formula & symmetry & functional & result \\
\hline
Sc$_6$Ge$_7$Br & Pmmn, orthorhombic & r²SCAN+rVV10 & elongation of the Wulff shape 1.15; ECS flatness 7.75; largest {hkl} Wulff area fraction 80 %; weighted surface energy γ̄ (Wulff shape) 0.32 J/m^2; Wulff crystal sphericity 0.49 \\
Ra$_2$BaLaPd$_4$ & Pm, monoclinic & r²SCAN & elongation of the Wulff shape 1.11; ECS flatness 1.13; largest {hkl} Wulff area fraction 27 %; weighted surface energy γ̄ (Wulff shape) 0.53 J/m^2; formation energy at a particle size of 5 nm -0.427 eV per atom; Wulff crystal sphericity 0.92 \\
CsZr$_{12}$Ge$_{12}$Sb$_8$Te$_4$ & Cmmm, orthorhombic & r²SCAN+rVV10 & elongation of the Wulff shape 1; ECS flatness 3.96; largest {hkl} Wulff area fraction 65 %; weighted surface energy γ̄ (Wulff shape) 0.64 J/m^2; formation energy at a particle size of 5 nm -0.627 eV per atom; Wulff crystal sphericity 0.69 \\
KBa$_3$Sn$_2$TaO$_{10}$ & P4/nmm, tetragonal & r²SCAN & elongation of the Wulff shape 1; ECS flatness 4.18; largest {hkl} Wulff area fraction 67 %; weighted surface energy γ̄ (Wulff shape) 0.50 J/m^2; formation energy at a particle size of 5 nm -2.591 eV per atom \\
Ca$_6$In$_2$NF & Fm-3m, cubic & r²SCAN & elongation of the Wulff shape 1; ECS flatness 1; largest {hkl} Wulff area fraction 52 %; weighted surface energy γ̄ (Wulff shape) 0.72 J/m^2; formation energy at a particle size of 5 nm -1.084 eV per atom; Wulff crystal sphericity 0.96 \\
4Hb-tantalum disulfide & P6$_3$/mmc, hexagonal & r²SCAN+rVV10 & elongation of the Wulff shape 1; ECS flatness 3.33; largest {hkl} Wulff area fraction 58 %; weighted surface energy γ̄ (Wulff shape) 0.43 J/m^2; formation energy at a particle size of 5 nm -1.120 eV per atom; Wulff crystal sphericity 0.73 \\
Na3Cu26 & Cmcm & r²SCAN+rVV10 & elongation of the Wulff shape 1; largest {hkl} Wulff area fraction 73 %; weighted surface energy γ̄ (Wulff shape) 0.63 J/m^2 \\
La$_2$ScZrN$_4$ & Pmma, orthorhombic & r²SCAN & elongation of the Wulff shape 1.19; ECS flatness 1.14; largest {hkl} Wulff area fraction 38 %; weighted surface energy γ̄ (Wulff shape) 1.28 J/m^2; formation energy at a particle size of 5 nm -1.592 eV per atom; Wulff crystal sphericity 0.93 \\
K$_3$TbBr$_6$ & P2$_1$/c, monoclinic & r²SCAN+rVV10 & elongation of the Wulff shape 1.06; ECS flatness 1.03; largest {hkl} Wulff area fraction 22 %; weighted surface energy γ̄ (Wulff shape) 0.26 J/m^2; formation energy at a particle size of 5 nm -1.997 eV per atom; Wulff crystal sphericity 0.95 \\
Sc$_{31}$As$_{10}$S$_{30}$ & P-1, triclinic & r²SCAN+rVV10 & elongation of the Wulff shape 1.03; ECS flatness 1.1; largest {hkl} Wulff area fraction 25 %; weighted surface energy γ̄ (Wulff shape) 0.75 J/m^2; formation energy at a particle size of 5 nm -1.877 eV per atom; Wulff crystal sphericity 0.85 \\
Ca$_2$GdO$_3$ & P-3m1, trigonal & r²SCAN & elongation of the Wulff shape 1; ECS flatness 1.04; weighted surface energy γ̄ (Wulff shape) 0.81 J/m^2; formation energy at a particle size of 5 nm -3.009 eV per atom; Wulff crystal sphericity 0.87 \\
Sc$_2$SbTe & P6$_3$/mmc, hexagonal & r²SCAN+rVV10 & elongation of the Wulff shape 1.2; ECS flatness 1; largest {hkl} Wulff area fraction 44 %; weighted surface energy γ̄ (Wulff shape) 0.96 J/m^2; formation energy at a particle size of 5 nm -1.094 eV per atom; Wulff crystal sphericity 0.95 \\